Calculated properties

3R-ScAgO2
functional: SevenNet-l3i5 (machine-learned potential)
formation enthalpy: -2.28 eV per atom

Ni3AgCu2Al2 [Pmmm]
functional: MACE-MPA-0 (machine-learned potential)
cell volume per atom: 12.6 A^3/atom

Cu1 Ga1 O1 S1 [P21/c]
functional: hybrid DFT (HSE06)
calculated Eg: 1.43 eV

Ca1 Ga2 Ge1 Pd1 [I4mm]
functional: SevenNet-0 (machine-learned potential)
C44: 7.85 GPa
Poisson's ratio from the Hill-averaged bulk and shear moduli: 0.447
polycrystalline longitudinal elastic wave velocity vl: 3.488 km/s
vt (polycrystal): 1.079 km/s
ΘD (elastic): 135.2 K